First-principles data

ZrP₂O₆F₂ (space group P-3m1, trigonal), two-dimensional crystal, N = 3 layers by r2SCAN+D3(BJ)-ATM => electron affinity χ 3.46 eV
Na2Li2ZrS2O2 (space group C2/m) by DFT (PBEsol) => mean atomic volume 14.8 A^3/atom
Ce₂N₂Se (space group P-3m1, trigonal), (10-11) slab, thickness t = 15.1 Å by hybrid DFT (HSE06) => valence band maximum below the vacuum level 2.94 eV
Ba₃MnNb₂O₉ (space group P-3m1, trigonal), V_O⁰ defect (next to 2 Nb), 30-site supercell by PBEsol+DMFT => largest long-lived d-shell local moment in the paramagnetic state 4.801 μB, largest instantaneous d-electron local moment 4.822 μB
B₃PN₂ (space group Cmcm, orthorhombic) by GW (G0W0@HSE06) => computed VBM–CBM gap 1.99 eV
Pt₂Cu (space group P-1, triclinic), V_Cu⁰ defect (next to 4 Cu and 8 Pt), Pt-rich environment, 36 atoms per supercell by DFT (PBEsol) => defect formation enthalpy ΔH_f 1.04 eV
Mn₇PdN₂ (space group P4/mmm, tetragonal), S_N defect, 1 out of 8 by HSE03 => largest atomic spin magnetic moment 4.176 μB
LaAu3Al3, (100) film, about 9 Å thick (on the ordered crystal's own axes) by HISS => N(E) within ~0.2 eV of E_F 0.345 states/eV per atom
CsICl6 (space group R-3m) by DFT (r2SCAN) => computed VBM–CBM gap 2.43 eV
ZrTi3Ru2 (space group P4/mmm) by SCAN => N(E) within ~0.4 eV of E_F 0.719 states/eV per atom
PtNi₂Cu₅ (space group I4/mmm, tetragonal) by DFT (r2SCAN) => formation energy per atom -0.03 eV/atom
Sr2CaAg6, (10-10) film, about 7 Å thick ({11-20} on the underlying hexagonal axes), with Cu for the outermost Ag by DFT (PBEsol) => average nearest-neighbor distance 2.676 Å, thickness between the outermost atoms 4.273 Å, nearest-neighbour separation between a substitutional atom and the host film 2.527 Å
Ta₃Au₂ (space group I4/mmm, tetragonal), (001) slab, thickness t = 7.6 Å by hybrid DFT (HSE06) => work function 4.86 eV
Mn2GeO4, (010) film, about 14 Å thick, with Co for the outermost Mn by hybrid DFT (HSE06) => valence band maximum below the vacuum level 5.71 eV
Li₂SnGeS₄ (space group Cm, monoclinic), V_Ge⁰ defect, 32-atom host supercell, chemical potentials taken from the elemental phases by DFT (r2SCAN) => defect formation enthalpy ΔH_f 3.16 eV
Ti₆NbMoCo₄ (space group I4/mmm, tetragonal) by AM05 => N(E) within ~0.4 eV of E_F 1.023 states/eV per atom
Al5As3Se3 (space group Pm) by DD-r2SCANH => computed maximum bandgap in the neighbourhood of the Fermi energy 2.366 eV, computed E_LUMO − E_HOMO 2.366 eV
ZnC (space group P63/mmc), Ni substituting for Zn, 25% Ni by TASK => N(E) within ~0.4 eV of E_F 0.278 states/eV per atom
LiBC₂O₄F₂ (space group Cmcm, orthorhombic), Cl_O defect (site 1 of 2), 1 out of 16 by r2SCAN+D3(BJ) => net magnetic moment of the simulation cell (spin only) 1 μB, largest atomic spin magnetic moment 0.198 μB
Sr2Ag2In, (101) film, about 9 Å thick (on the ordered crystal's own axes), with Ba for the outermost Sr by DFT (PBEsol) => work function 2.43 eV
Cd5HgTe6 (space group C2), (100) surface, 6.9 Å film by DFT (PBEsol) => specific surface energy 0.30 J/m2
CsRbO2Cl (space group Cm), (010) surface, 4.9 Å film by DFT (PBEsol) => work function 4.01 eV
AuAsO₄ (space group I-4, tetragonal), (100) slab, thickness t = 15.1 Å by PBEsol+D3(BJ) => computed VBM–CBM gap 1.51 eV
YAu₂ (space group I4/mmm, tetragonal), (001) slab, thickness t = 13.4 Å by DFT (LDA) => N(E) within ~0.2 eV of E_F 0.638 states/eV per atom
Mn₂RhAuSb₂ (space group P-4m2, tetragonal) by LAK => near-E_F spin polarization 30.81 %, largest atomic spin magnetic moment 4.216 μB
CaInBr₃ (space group Cmcm, orthorhombic), (110) slab, thickness t = 8.0 Å by hybrid DFT (HSE06) => computed VBM–CBM gap 3.77 eV
NbW₄ (space group C2/m, monoclinic) by hybrid DFT (HSE06) => N(E) within ~0.2 eV of E_F 0.317 states/eV per atom
Ca₆Pd₂Ge (space group P31m, trigonal), Cᵢ⁰ defect, 27-site supercell by DFT (r2SCAN) => N(E) within ~0.4 eV of E_F 0.482 states/eV per atom
ScTaO₄ (space group Pmn2₁, orthorhombic), P_O defect (site 2 of 4), 1 out of 16 by hybrid DFT (HSE06) => computed maximum bandgap in the neighbourhood of the Fermi energy 2.039 eV, computed E_LUMO − E_HOMO 2.039 eV, net magnetic moment of the simulation cell (spin only) 1 μB, largest atomic spin magnetic moment 0.500 μB
FeNb2S6 (space group Cm) by HSE06+D3 => average nearest-neighbor distance around Nb (CN = 6) 2.419 Å
Mg₂YAg, slab model of the (110) surface, about 7 Å thick, with indium in place of the outermost magnesium by hybrid DFT (HSE06) => computed VBM–CBM gap 0.00 eV
Ba₂TbNbO₆ (space group I4/m, tetragonal) by hybrid DFT (HSE06) => largest atomic spin magnetic moment 5.890 μB